Simulation summary

formula  symmetry  functional  density [g/cm³]  energy above competing phases [meV/atom]  cohesive energy [eV/atom]  states at Fermi level [per eV per atom]
Ti2RuO  Pmm2  r2SCAN  7.04  90  6.36  0.26